DFT results

When Sc₂Sb(001) surface (P4/nmm) is calculated with r2SCAN, the surface energy is 0.8 J/m2.

When GaIn₂Cu₃Se₆(100) surface (C2) is calculated with r2SCAN, the surface energy is 0.7 J/m2.

We ran r2SCAN on Pd₇Mg₃As₄(010) surface (C2/m) and found that its surface energy is 0.9 J/m2.

We ran r2SCAN on NbHf₂C₃(01-14) surface (P-3m1) and found that its surface energy is 1.7 J/m2.